Calculated properties

trigonal La₃Cu₂GaO₉ in P3̄c1 / r2SCAN+U / calculated least direct gap: 0.99 eV
Na6SrCaFe4(PO4)6 in R-3 / r2SCAN+U / density: 3.43 g/cm³ / energy above competing phases: 48 meV/atom
K4Cu3O2(BO3) in P21/m, temperature: 300 / Boltzmann equation in r2SCAN+U / mean lattice thermal conductivity in r2SCAN+U at 300 K: 0.88 W/(m K) / lattice thermal conductivity in its worst direction at 300 K by the Boltzmann equation in r2SCAN+U: 0.78 W/(m K) / ratio of the best direction's lattice thermal conductivity to the worst's at 300 K by the Boltzmann equation in r2SCAN+U: 1.22 / mean width of the phonons, as a share of their frequency, at 300 K by the Boltzmann equation in r2SCAN+U: 6.11 % / share of the lattice thermal conductivity that is tunnelling between modes at 300 K by the Boltzmann equation in r2SCAN+U: 33.93 %
tetragonal CdAs₂ (cadmium diarsenide) in P4₁2₁2, temperature: 300, bands: hse06, carriers: holes, doping: 19 / phonons at Γ and the response to a field (r2SCAN+rVV10) / static permittivity, as AMSET was given it: 12.5 / polar phonon's effective energy: 16 meV
hexagonal V₄CP₃ in P6₃/mmc / r²SCAN / volume: 12.1 Å³/atom
rhombohedral Bi₆TeO₁₂ in R3̄, temperature: 900, bands: hse06, carriers: electrons, doping: 19 / strained cells' levels (r2SCAN, without spin-orbit coupling) / electrons' deformation potential: 2.8 eV
hexagonal MoSe₂ (molybdenum(IV) selenide) in P6̄m2, (0001) face / r2SCAN+rVV10 / surface energy: 0.12 J/m2
triclinic Zn₁₁SiSb₁₀ in P1 / r²SCAN / bulk modulus: 57 GPa
orthorhombic Ca₄SbBr₅ in Cmmm / r2SCAN+rVV10 / bulk modulus: 30 GPa
WMoO4 in Cmmm, temperature: 300 / r2SCAN+U (remark: without scattering by spins) / lattice thermal conductivity in its best direction at 300 K by the Boltzmann equation in r2SCAN+U: 67.92 W/(m K) / mean lattice thermal conductivity with one isotope of each element at 300 K by the Boltzmann equation in r2SCAN+U: 41.81 W/(m K) / lattice thermal conductivity along a at 300 K by the Boltzmann equation in r2SCAN+U: 25.39 W/(m K) / lattice thermal conductivity along b at 300 K by the Boltzmann equation in r2SCAN+U: 28.24 W/(m K) / lattice thermal conductivity along c at 300 K by the Boltzmann equation in r2SCAN+U: 67.92 W/(m K)
Ag2CdSiTe4 in I-42m / r2SCAN+rVV10 / net moment: 0.00 μB/atom
orthorhombic Al₃Ge₁₀P₃ in Pmm2 / r2SCAN+rVV10 / shear modulus: 53 GPa / Young's modulus: 131 GPa
monoclinic Dy₆TeO₁₂ in P2₁/c / r²SCAN (remark: 4f moments left out) / net moment: 0.00 μB/atom
monoclinic Tl₂Hg₂ZnS₄ in C2/c / r2SCAN+rVV10 / volume: 24.7 Å³/atom
rhombohedral Ni₃Ga₃Al in R3m / r²SCAN / root-mean-square Fermi velocity: 6.18 10⁵ m/s / plasma frequency along a: 6.24 eV / plasma frequency along b: 6.24 eV / plasma frequency along c: 5.34 eV
trigonal GaSiO₃ in P3̄1m / r²SCAN / density: 4.24 g/cm³ / energy above competing phases: 59 meV/atom / cohesive energy: 5.67 eV/atom
orthorhombic LuBiTeO₆ in P2₁2₁2₁ / r²SCAN / bulk modulus: 135 GPa
orthorhombic La₃AlTe₆ in Cmc2₁, temperature: 900, bands: hse06, carriers: holes, doping: 19 / phonons at Γ and the response to a field (r2SCAN) / static permittivity, as AMSET was given it: 13.9 / polar phonon's effective energy: 20 meV
HfO in P-62m / r²SCAN / shear modulus: 139 GPa / Young's modulus: 346 GPa
orthorhombic InI₃ (indium triiodide) in Fddd / r²SCAN / energy of formation: -0.63 eV/atom; vs experiment: InI3 (P21/c): formation enthalpy -0.618 eV/atom (298 K)
monoclinic ordered In₀.₅Ga₁.₅O₃ in Cm / HSE06 / lattice thermal conductivity along a at 300 K by the Boltzmann equation in HSE06: 2.59 W/(m K) / lattice thermal conductivity along b at 300 K by the Boltzmann equation in HSE06: 4.29 W/(m K) / lattice thermal conductivity along c at 300 K by the Boltzmann equation in HSE06: 1.90 W/(m K) / free path beyond which half of the heat is carried at 300 K by the Boltzmann equation in HSE06: 7.5 nm / mean lattice thermal conductivity with one isotope of each element at 300 K by the Boltzmann equation in HSE06: 3.01 W/(m K) / share of the heat-carrying phonons' scattering that is by four-phonon collisions at 300 K by the Boltzmann equation in HSE06: 16.6 %
PaNbO5 in Pnma / r²SCAN / energy of formation: -3.38 eV/atom
trigonal Zr₅Al₃C₇ in P3m1 / r²SCAN / energy of formation: -0.75 eV/atom
orthorhombic Be₇SiN₆ in Pmm2, temperature: 300 / r²SCAN / lattice thermal conductivity in its best direction at 300 K by the Boltzmann equation in r2SCAN: 51.99 W/(m K) / mean lattice thermal conductivity with one isotope of each element at 300 K by the Boltzmann equation in r2SCAN: 37.54 W/(m K) / share of the heat-carrying phonons' scattering that is by four-phonon collisions at 300 K by the Boltzmann equation in r2SCAN: 4.5 % / free path beyond which half of the heat is carried at 300 K by the Boltzmann equation in r2SCAN: 50.3 nm / lattice thermal conductivity along a at 300 K by the Boltzmann equation in r2SCAN: 51.99 W/(m K) / lattice thermal conductivity along b at 300 K by the Boltzmann equation in r2SCAN: 33.94 W/(m K)